Calculations on the reaction AlH(CH3)2* → Al(CH3)2* + H* on Al/Ni-terminated NiAl(110) precovered with 3.2 CH2CHCH2 per nm² (0.94 nm² cell) with harmonic transition-state theory on RPBE//rev-vdW-DF2 yield a log10 of the forward rate constant in s⁻¹ at 200 °C of 10.9, a log10 of the forward rate constant in s⁻¹ at 300 °C of 11.3, a log10 of the forward rate constant in s⁻¹ at 400 °C of 11.6 and a log10 of the reactive sticking probability at 300 °C, assuming no blocking by the layer of -4.4. Calculations on a defect pair of a vanadium-on-silicon substitution and a fluorine-on-carbon substitution in 4H-SiC (4H polytype, charge +1, spin 3/2, on the hexagonal site of C and the quasi-cubic site of Si, about C1 symmetry, nucleus: C with 3 Si at 1.85 to 1.86 Å and 1 V at 2.03 Å, 2.03 Å from the atom with the most spin) with DFT-HSE06 (remark: this charge is never the stable one; a state with opposed spins is lower; the ground state is unsure) yield a smallest-magnitude principal value of the ¹³C hyperfine tensor of -10.5 MHz, an A(¹³C) principal value (second largest in magnitude) of -11.0 MHz, a principal ¹³C hyperfine coupling constant of largest magnitude of -11.5 MHz and a part of the ¹³C hyperfine constant a_iso due to core-electron spin polarization of 1.52 MHz. Calculations on a Ga atom (bonded to 4 O; 2.84 Å from the defect) at an O vacancy holding two H (charge +2; as one H on metal and a hydroxyl; the missing O was bonded to 1 In and 2 Ga; nearest metals Ga at 1.8 Å, Ga at 2.0 Å, In at 2.6 Å, In at 3.3 Å and In at 3.3 Å) in indium gallium oxide (amorphous, 2 In per 1 Ga) with LAK on r²SCAN geometries (remark: such values missed their lab check; a learned potential made the glass; includes a lasting rearrangement of the glass) yield a ⁷¹Ga NMR quadrupolar coupling parameter C_Q of 14.8 MHz. With r²SCAN+rVV10//rev-vdW-DF2, we obtain for Hf(NH2)(HF)F2 adsorbed on the Hf/N termination of HfN(100) (remark: the same calculation in rev-vdW-DF2 missed its lab check; some starts fell apart, so it may be short-lived) a formation energy ΔEf with respect to solid hafnium and gaseous HF, NH3 and H2 of -6.97 eV. With PBEsol ΔSCF on HSE06 geometries, we obtain for an O atom (bonded to 1 O at 1.46 Å and 2 Hf at 2.19 to 2.32 Å; 2.7 Å from the defect's centre; 3.9 Å into the amorphous HfO2 from the interface) at interstitial O (charge 0; 2.8 Å into the amorphous HfO2 from the interface) in a stack of bilayer of a-HfO2 on top of a-In3GaZn2O8 (remark: atoms' shifts narrowly missed their lab check; one small model of the interface; includes a wider rearrangement of the stack; atoms move off their sites; a final state kept from drawing electrons into an empty level) a change in the same atom's O 1s binding energy on introducing the defect of 1.98 eV, an initial-state O 1s binding energy shift relative to the same atom in the defect-free structure of 1.99 eV and a final-state (screening) contribution to the O 1s binding energy shift relative to the same atom in the defect-free structure of -0.01 eV. Calculations on Au on Ga's site at the As core of the perfect 60° dislocation in GaAs (#216) (Burgers vector 1/2⟨110⟩, line along ⟨110⟩, glide plane (111), core structure: glide set, with a 5/7 ring and a single period, one defect per 16.0 Å of line) with HSE06 on r²SCAN geometries (remark: not checked against measurements) yield a (-1/-2) transition level above the bulk valence band maximum for the defect in bulk material of 0.70 eV. With rev-vdW-DF2, we obtain for Si2H6(ads) → SiH3SiH2(ads) + H(ads) on acetylacetonate-covered Ru(0001) (2.5 ligands/nm²) (1.59 nm² cell, acac: acetylacetonate) (remark: this method missed its lab check on clean surfaces' barriers; an adsorbate has partly split) a reverse barrier height, Eb,rev, from products at infinite separation on the surface of 0.05 eV. With r²SCAN+rVV10//rev-vdW-DF2, we obtain for the reaction Ti(CH3)Cl* → Ti(CH3)* + Cl* on Al-terminated Al3Ti(110) precovered with 5.7 Al(CH3) per nm² (slab cell with a surface area of 1.4 nm²) (remark: this method puts whole depositions too far uphill; an adsorbed state may be short-lived; the layer has a lower arrangement that the search missed; the search may have missed a lower arrangement of the layer) a ΔrE for separately adsorbed species of 0.40 eV. Calculations on zb ZnO with 8.33% anion substitution by S (supercell of Zn48O44S4, σij = 0 for all components) with DFT-PBEsol (remark: not checked against measurements) yield an energy difference from the wurtzite phase, E − E_wurtzite of 15.7 meV per formula unit. Calculations on a fluorine interstitial defect in Bi3SbTe6 (#166) (ordered phase of the alloy) with r²SCAN+rVV10 yield a QTAIM charge of the F atom with the defect in the +1 charge state of -0.80 e and a QTAIM charge of the F atom with the defect in the -1 charge state of -0.83 e. With binary-encounter-Bethe (BEB) theory on G0W0 levels//ωB97X-D3(BJ), we obtain for gaseous ZnMeEt (name: ethyl(methyl)zinc) (remark: this method missed its lab check) a total electron-impact ionization cross section at the peak of 12.6 Å². With LAK on r²SCAN geometries, we obtain for an O atom (bonded to 3 In and 1 Zn at 2.02 to 2.30 Å) in indium zinc oxide (amorphous, 1 In per 2 Zn) (quenched structure 3, no defects) (remark: such values missed their lab check; a learned potential made the glass) an electric quadrupole coupling constant C_Q of the O-17 nucleus of 2.84 MHz.